Computed values

Hf2Si2O5N2 (amorphous), reaction Hf-O + H2 → Hf-H + H-O of one molecule with one Hf-O bond, at one 2.11 Å bond picked for a low product, with the attacked Hf bonded to 4 O and 2 N, and the leaving O to 3 Hf at angles of 91° and 122° to the bond, with the molecule beside it, before it reacts / r²SCAN+rVV10 (remark: a learned potential made the glass) / distance from the attacked Hf to the leaving O 2.21 Å / distance from the attacked Hf to the molecule's attacking H 2.36 Å / distance from the molecule's attacking H to the transferred H 0.76 Å / distance from the leaving O to the transferred H 2.23 Å